At the PET-MAD-S 1.6 (machine-learned potential) level, Hf2V4AsP (C2/m) (superlattice with a 2 + 2 repeat) shows a Hill-averaged shear modulus GH of 78.63 GPa, an isotropic Young's modulus in the Voigt–Reuss–Hill (VRH) scheme of 202.7 GPa, a νH of 0.289, a longitudinal sound velocity vl (polycrystalline) of 5.409 km s⁻¹, a speed of sound (shear waves, polycrystal) of 2.947 km s⁻¹ and an elastic Debye temperature θD of 394.4 K.